{"compound": "MoSSe", "system": "2D form", "method": "PBE", "calculated band-gap energy [eV]": 1.51}
{"compound": "Ti3GeO8", "space_group": "No. 65", "method": "MACE-MPA-0+D3(BJ) (machine-learned potential)", "remark": "without LO-TO splitting", "highest optical phonon frequency at Γ [cm-1]": 795}
{"compound": "Ga6NAs5", "space_group": "No. 156", "method": "PBEsol", "E_form [eV atom⁻¹]": -0.18}
{"compound": "Ge5Si", "space_group": "P3m1", "method": "MS2", "calculated band-gap energy [eV]": 0.73}
{"compound": "Mg5CdO6", "space_group": "Cm", "method": "PBEsol", "density [g/cm3]": 3.866, "average distance from each atom to its closest neighbor [angstrom]": 2.034, "lattice parameter a [angstrom]": 10.60, "b [angstrom]": 3.545, "length of lattice vector c [angstrom]": 7.547, "lattice parameter β (conventional cell) [degrees]": 90.84}
{"compound": "potassium mercury chloride (KHgCl3)", "space_group": "No. 221", "method": "PET-MAD-S 1.6 (machine-learned potential)", "volume per atom [Å³/atom]": 29.2}
{"compound": "magnesium chromium oxide (MgCrO4)", "space_group": "No. 63", "method": "PBEsol", "maximum distance from Mg to its first-shell neighbors [angstrom]": 2.099}
{"compound": "LiAuF6", "space_group": "R-3", "system": "-1.6% biaxial strain in the (0001) plane", "method": "r²SCAN", "volume per atom [Å³/atom]": 11.9}